Computed values

Compound & Space group & Case & Theory & Remark & Step binding energy (most stable step site vs. most stable terrace site, positive if the step is favored) [eV] & Change in step formation energy per unit length when F moves from a terrace site to a step site [meV/Å] & log10 of the step-to-terrace site occupancy ratio (most stable site of each, dilute Boltzmann estimate at 25 °C) & log10 of the step-to-terrace site occupancy ratio (most stable site of each, dilute Boltzmann estimate at 200 °C) & log10 of the step-to-terrace site occupancy ratio (most stable site of each, dilute Boltzmann estimate at 400 °C) \\
\hline
Al & #225 & adsorbed atomic F on the (111) surface, unreconstructed, with the B step (close-packed, with a triangular microfacet), on the vicinal (332) surface with terraces 13.1 Å wide, one F per 8.5 Å of step & r²SCAN+rVV10 on rescaled PBEsol geometries & this method missed its lab check & 0.41 & -49 & 7.0 & 4.4 & 3.1 \\